According to PET-MAD-S 1.6 (machine-learned potential), Cd₂ZnSeTe₂ (space group No. 119) has a lowest optical phonon frequency at Γ (imaginary shown as negative) of 44.17 cm⁻¹.

At the PET-OMat-S (machine-learned potential) level, Mn₂Fe₂Co (space group No. 69) shows a lowest optical phonon frequency at Γ (imaginary shown as negative) of 83.36 cm⁻¹.

According to DFT (PBEsol), Ti₂PtAl₃ (space group No. 194) has a lowest optical phonon frequency at Γ (imaginary shown as negative) of 48.01 cm⁻¹.

According to PET-OMat-S (machine-learned potential), BaGa3 (space group P63/mmc) has a lowest optical phonon frequency at Γ (imaginary shown as negative) of 33.80 cm⁻¹.